Computed values

otherwise bare NiSi(010) slab (Pnma, with b the smallest lattice parameter) carrying 28.3 O adatoms per nm², 1.13 nm² surface cell by r2SCAN+rVV10 (remark: a rebuilt layer, which a real surface needn't reach; r2SCAN+rVV10's magnetism here may be an artefact; the starting surface has a lower form) -> mean Bader charge before the modification (lifted surface Si bonded to 4 O of the added atoms) 0.48 e, mean Bader charge after the modification (lifted surface Si bonded to 4 O of the added atoms) 3.35 e
TiSi in Pnma, Os migration by the vacancy mechanism, on Ti's site, paired with a vacancy of Ti, axes b < c < a by optB86b-vdW on r2SCAN geometries (remark: not checked against measurements; activation energies built on it missed their lab check) -> migration barrier (along [010]) 3.22 eV, upper bound on the migration barrier (in all three dimensions) 3.69 eV, top of the highest hop in which the guest moves (above the lowest guest-vacancy pair) 2.80 eV
the reaction W(CH3)6* → W(CH3)5* + CH3* on Si-terminated tetragonal WSi2(112) precovered with 6.4 Cl per nm², 1.24 nm² cell by r2SCAN+rVV10//rev-vdW-DF2 (remark: the same calculation in rev-vdW-DF2 missed its lab check on clean surfaces' barriers; the surface itself rearranges; an adsorbed state may be short-lived; only a state on top of the layer, and a chemisorbed one may have been missed; the layer has a lower arrangement that the search missed; the layer rearranges into a higher form than its reference, and a lower one may exist; may include a further rebuilding of the surface; no saddle, as the path falls straight to the products; further bonds break past the saddle; the top lies below the separated reactants or products) -> energy of the proposed path's top above the adsorbed reactant -0.01 eV
amorphous GeS2, reaction S-S + HBr → S-Br + H-S of one molecule with one S-S bond, at one 2.06 Å bond picked as typical, with the attacked S bonded to 1 S and 1 Ge, and the leaving S to 1 S and 1 Ge at an angle of 102° to the bond by rev-vdW-DF2 on r2SCAN+rVV10 geometries (remark: not checked against measurements; a learned potential made the glass) -> energy of the molecule beside the bond before it reacts (relative to the free gas and the empty glass) -0.52 eV